Task: estimate the SCAN result for orthorhombic NbGeO4 (space group No. 65) (SL with (m, n) = (1, 1)).
Answer: DOS within ~0.4 eV of EF 0.188 states/eV per atom

Q: What does rev-vdW-DF2 give for GePoS (space group P21/m)?
A: The DOS within ~0.4 eV of EF is 0.503 states/eV per atom.

Q: What does PBEsol+D3 give for AlGaSnBi2 (space group P4/nmm) (1 + 1 superlattice)?
A: The DOS within ~0.4 eV of EF is 0.520 states/eV per atom.

Q: What does PBEsol+SOC give for tetragonal CaSi2 (space group No. 141)?
A: The DOS within ~0.4 eV of EF is 0.278 states/eV per atom.